With HSE06@PBE, we obtain for B3 CaTe a computed direct band gap of 3.881 eV.